First-principles data

Task: estimate the r²SCAN result for CrCoPt2 (I4/mmm).
Answer: average QTAIM charge of Cr 1.09 e, average QTAIM charge of Co 0.44 e and average QTAIM charge of Pt -0.77 e